Simulation summary

LaY (P3m1), (11-20) surface, 7.4 Å film by DFT (PBE) → surface energy 0.90 J/m2
PdNi₃ (P2₁/m), (0 1 0) face, 7.2 Å film by DFT (PBEsol) → work function 5.04 eV
BaMg₂Tl (Fm-3m) by DFT (PBEsol) → mean Fermi velocity 7.567 10⁵ m/s, shear modulus (Hill average) 12.87 GPa, Young's modulus (Hill average) 33.32 GPa, elastic constant C11 43.80 GPa, elastic constant C12 18.61 GPa, elastic constant C44 13.06 GPa
TaVNbWO8 (Imm2), (100) surface, 10.0 Å film by DFT (PBE) → work function 3.91 eV
Ag2Ni3Sn2 (C2/m) by DFT (PBE) → density of states within about 0.2 eV of the Fermi level 0.615 states/eV per atom
NbW2S6 (Cm), sheet, 2 layers by rev-vdW-DF2 → work function 6.01 eV
ordered ZnS₀.₅Se₀.₅ (P3m1), (11-20) face, 7.8 Å film by DFT-LDA → electron affinity 3.91 eV
SnSb₂Se₂Te₂ (R3m), As at the Te position (site 2 of 2), 1 in 8 by rev-vdW-DF2 → lattice constant a 4.187 Å, lattice constant c 40.54 Å, mean distance from the doped site to its 3 nearest neighbours 2.797 Å, change in volume per atom -2.317 %
ordered W₀.₇₅Mo₀.₂₅O₃ (P4mm), Nb at the W position (site 2 of 3), 1 in 6 by DFT (PBE) → lattice constant a 5.369 Å, lattice constant c 8.074 Å, mean distance from the doped site to its 5 nearest neighbours 1.934 Å, change in volume per atom 1.132 %
ordered MoS₀.₂₅Se₁.₇₅ (P3m1), neutral Mo interstitial, 36-atom cell, from the pure elements by rVV10 (remark: doubtful) → formation energy 4.58 eV
CoPtGeSi (P2₁) by DFT (PBE) (remark: doubtful: it includes the strain energy of another functional's geometry) → formation energy -0.22 eV/atom
In₅Sb₄Bi (Cm), Pb at the In position (site 1 of 5), 1 in 15 by DFT (PBEsol) → lattice constant a 8.100 Å, lattice constant b 4.674 Å, lattice constant c 19.10 Å, mean distance from the doped site to its 4 nearest neighbours 2.955 Å, change in volume per atom 1.154 %
zinc-blende aluminium nitride, (1 1 0) face, 9.3 Å film by DFT (PBEsol) → mean distance to the nearest neighbour 1.847 Å, distance between the film's outermost nuclei 7.721 Å, shortest distance between two atoms 1.787 Å
FeB-type TiSi (Pnma), (100) surface, 6.5 Å film by DFT (PBEsol) (remark: doubtful: it includes the strain energy of another functional's geometry) → surface energy 2.51 J/m2
Hf₂ZrNi₃Al₃ (Amm2) by PET-OMat-S (machine-learned potential) → volume 15.7 Å³/atom
CoAg3Al6 (P3m1), Pb substituting for Al (next to 1 Co), 1 in 18 by DFT (PBE) → substitution energy 1.37 eV